Simulation summary

Compound; Space group; Case; Functional; Band gap to the lowest conduction band at (1, 0, −0.5) on the Brillouin zone boundary [eV]; Band gap from the valence band maximum to the conduction band edge near k = (0.27, 0, −0.31) [eV]; Band gap from the valence band maximum to the conduction band edge near k = (0.81, 0, 0.23) [eV]; Band gap to the lowest conduction band at (1, 0, 0) on the Brillouin zone boundary [eV]
MgMo₀.₂₅Cr₀.₇₅O₄; C2/m; substitutionally disordered alloy; DFT-HSE06; 3.97; 3.98; 4.01; 4.04